Calculated properties

monoclinic scandium dioxide (space group C2/m) was studied in HSE06, where its lattice constant a equals 6.552 Å, its lattice constant b equals 3.364 Å and its lattice constant c equals 5.741 Å.

Within r²SCAN, In_Ge (site 2 of 2) in monoclinic Ge2Si3C3 (space group Pm) (substituted fraction x = 1/8) is found to have a lattice constant a of 4.827 Å, a lattice constant b of 3.150 Å, a lattice constant c of 6.950 Å, a mean distance from the doped site to its nearest neighbour of 2.208 Å and a change in volume per atom of 1.422 %.